Simulation summary

CaAl2ThO6 in R32 / HSE06 / calculated bandgap: 6.55 eV
Y2KSbTe2 in P-3m1 / r2SCAN / volume: 33.7 Å^3/atom
HfNiGa intermetallic in P6_3/mmc, spin polarization neglected / r2SCAN / D_calc: 11.03 g/cm^3 / cohesive energy: 5.19 eV per atom / total DOS at the Fermi energy: 0.76 per eV per atom
thorium zirconium oxide ThZrO4 in P2/c / HSE06 / total magnetic moment per atom: 0.00 μB per atom